{"formula": "amorphous SiO2 with 4.1 × 10¹⁴ OH groups/cm²", "case": "reaction O-H* + O-Ti(OEt)3* → (O)2Ti(OEt)2* + EtOH (later ligand exchange; following O-H* + Ti(OEt)4 → O-Ti(OEt)3* + EtOH; the grafted Ti is bonded to one O of the surface), cell area 1.45 nm²", "xc": "HSE06-D3(BJ)//r2SCAN+rVV10", "remark": "may be largely strain; one patch of a glass that a learned potential made", "calculated gap of the thin slab with its surface states (after the step, with any gaseous product gone) [eV]": 5.66, "highest occupied level of the slab (after the step, with any gaseous product gone, relative to vacuum) [eV]": -8.09, "lowest unoccupied level of the slab (after the step, with any gaseous product gone, relative to vacuum) [eV]": -2.43}